Calculated properties

Within r²SCAN, fluorine incorporated in place of oxygen in an amorphous oxide of In, Ga and Zn in the atomic ratio 2:1:1 (O site, original bond lengths 1.97 Å (Zn) and 2.16, 2.18, 2.26 Å (In)) (remark: a learned potential made the glass; not checked against measurements; one site in one model) is found to have an Ec − ε(1+/1-) of -0.92 eV.

B in place of one Al atom 2.1 Å below the Al/Ru-terminated RuAl(110) surface was studied in BEEF-vdW on rescaled rev-vdW-DF2 geometries (remark: the same calculation in rev-vdW-DF2 missed its lab check on pure metals), where its energy change on replacing one aluminum atom with boron drawn from gaseous BH3 less 3/2 H2, the removed atom going to solid aluminum equals 1.07 eV and its E_seg (vs. equivalent site 4.2 Å deep, negative when this site is preferred) equals -0.14 eV.